| formula | system | theory | remark | result |
|---|---|---|---|---|
| oxidation of the Ge–Si bond in GeH(OH)₂-SiH₃ (a cluster model of SiGe) by aqueous H₂O₂ in the presence of HF | 3 further explicit waters, etchant at 1 mol/L, its parts already together, multistep oxidation | ωB97M-V/SMD//B3LYP-D4 | this method missed its lab check | Gibbs free energy of the reactant complex relative to the separated reactants at 25 °C 11.9 kJ/mol; Gibbs energy of the first transition state relative to the separated reactants (Si-F forms, Ge-Si breaks and 4 H transfers, 25 °C) 49.1 kJ/mol; Gibbs energy of the first intermediate relative to the separated reactants (with the bond broken and nothing in its place, 25 °C) 0.9 kJ/mol; Gibbs energy of the second reaction intermediate referenced to the infinitely separated reactants (after bond scission, with no group in its place, 25 °C) -6.0 kJ/mol; ΔG(separated reactants → TS3) at 25 °C with 2 H transfers in TS3 7.5 kJ/mol; relative free energy of intermediate 3 with respect to the isolated reactants (bond broken and not replaced, at 25 °C) -2.7 kJ/mol |
| α-cristobalite SiO₂(101) with 4.9 Q³ silanols/nm² | C atom (in C8H17N2Ni; bonded to 2 N and C) of the adsorbed product of the step O-H* + Ni(iPr-amd)2 → O-Ni(iPr-amd)* + HiPr-amd (iPr-amd = N,N'-diisopropylacetamidinato), coverage 0.61 per nm² | HSE06 ΔSCF on r²SCAN+rVV10 geometries | its lab check passed, but had no case like this; the product may have lower forms; less sure, as electrons probably drifted into a level that the hole pulls down | C 1s BE (vs. E_vac of the adsorbate-free surface, one-point calibration to experiment) 292.68 eV |
| the aqueous cleavage of the Ga-O bond of GaCl2(H2O)-OGa(OH)2(H2O) (a cluster model of Ga2O3) by H2O2 (keeping its O-O bond) | 3 further explicit waters, etchant at 1 mol/L, a path on which the metal first binds the new group | LC-ωPBE-D3(BJ)/SMD//B3LYP-D4 | this method missed its lab check; the metal has fewer neighbors than in many solids, so may react far more easily than its film; the metal may hold too few waters; ωB97M-V's barriers on metals are below measured ones; forms with a further bridge, which can be much lower, were left out | Gibbs free energy of activation ΔG‡ at 25 °C for the greatest climb from the reactants or any previously reached minimum 43.1 kJ/mol; log10 of the reaction rate per bond in 1/s from the Eyring equation at 25 °C with 1 M etchant 5.2 |
| clean Ta(110) surface | Si atom (in ClSi; bonded to Cl, and to 4 Ta of the surface) of reacted SiCl4 (split into ClSi (on Ta) and 3 × Cl (on Ta)), coverage 0.81 per nm² | PBEsol ΔSCF on r²SCAN+rVV10 geometries | its lab check passed, but had no case like this; other products may be lower | Si 2p3/2 core-level binding energy relative to EF (calibrated against one experimental peak) 99.14 eV |